Compound; Space group; Case; Functional; Remark; Result; experimental value
silver tin selenide AgSnSe2; R-3m; (10-11) slab; RPBE; -; work function 4.4 eV; -
Sc6GeSe5; C2/m; -; r²SCAN; -; computed bandgap energy 0.0 eV; -
La5Ir19P12; P-62m; -; r²SCAN; -; "crystal elongation from the Wulff construction 1; Wulff shape flatness 1.134; Wulff area fraction of the main facet family 48 %; surface energy weighted by Wulff facet area fractions 1.24 J/m2; formation energy ΔE_f for a 5 nm crystallite -0.695 eV/atom; equilibrium morphology sphericity 0.95"; -
Ag2GeHgS2Se2(110) surface; Pc; -; r²SCAN; -; surface energy 0.2 J/m2; -
DyRhZn; Pnma; -; r²SCAN; -; bulk modulus B 112 GPa; -
BiInTe2; R-3m; -; r2SCAN+rVV10; -; "shear elastic modulus 24 GPa; Young's modulus (Y) 60 GPa"; -
HfSn15O32; Fmmm; -; r2SCANh; -; formation energy -2.0 eV/atom; -
CsS4SiSm; P2_12_12_1; Zn_i; r2SCAN+rVV10; 4f moments left out; "binding energy of a single interstitial Zn atom -1.99 eV; insertion voltage for a single Zn atom -1.00 V; volume occupied by a single inserted Zn atom 31.6 Å³; net cell magnetic moment change ΔM for one added Zn atom 0.00 μB"; -
cadmium manganese oxide Cd6MnO8; Fm-3m; -; r²SCAN; -; "mass density 7.17 g/cc; energy relative to competing phases 21 meV atom⁻¹; energy of cohesion 3.57 eV/atom"; -
cadmium zinc sulfide Cd2ZnS3; Imm2; -; HSE; -; computed smallest direct gap 2.41 eV; -
Ag3S3Sb; P2_12_12_1; -; r²SCAN; -; "shear elastic modulus 8 GPa; Young's modulus (Y) 21 GPa"; -
monoclinic AlNbO4; C2/m; -; r²SCAN; -; "electron polaron level below the CBM 1.20 eV; electron self-trapping energy 0.38 eV; depth of the small electron polaron state localised on niobium 1.20 eV"; -
As2S5Tl4; Cm; -; G0W0@r2SCAN; -; computed QP gap at the G0W0 level 1.82 eV; -
O28Si7TcY8; P1; -; PBE0; -; formation energy -3.2 eV/atom; -
hexagonal NbSi2(11-21) surface; -; -; DFT-LDA; -; work function 4.5 eV; NbSi2 (P6222): work function = 4.18 eV (298 K)
strontium copper vanadium oxide Sr7Cu8VO16; Imm2; -; r2SCAN+U; -; formation energy -1.9 eV/atom; -
cesium tin arsenide Cs2SnAs2; Ibam; -; an optimally tuned hybrid (PBE-based, with a spin-orbit correction); -; offset of the lowest direct gap above the band gap, calculated with the optimally tuned hybrid 0.31 eV; -
MgAg7Zn4 intermetallic; Cmmm; -; r²SCAN; -; computed bandgap energy 0.0 eV; -
AsHo5S4(105) surface; Immm; -; r²SCAN; -; work function 2.5 eV; -
HgITe; C2/m; -; DD-RSH-CAM; -; computed electronic band gap from the dielectric-dependent range-separated hybrid DD-RSH-CAM 1.57 eV; -
ThFe4Al8 intermetallic; I4/mmm; (111) slab; r²SCAN; -; surface energy 1.8 J/m2; -
Th2Pd2Au intermetallic; P4/mbm; (201) slab; the study of adsorption in BEEF-vdW (on RPBE's structures); -; "standard deviation of the hydrogen adsorption energy over the BEEF-vdW ensemble 0.14 eV; σ(E_ads) of CO from the BEEF-vdW ensemble 0.25 eV; standard deviation of E_ads(H) − E_ads(CO) over the BEEF-vdW ensemble 0.20 eV"; -
magnesium zinc oxide Mg4ZnO5; C2/m; -; r²SCAN; -; "mass density 4.32 g/cc; energy relative to competing phases 18 meV atom⁻¹; energy of cohesion 4.94 eV/atom"; -
barium iridium arsenide BaIrAs2; Cmcm; (131) slab; r2SCAN+rVV10; -; surface energy 0.9 J/m2; -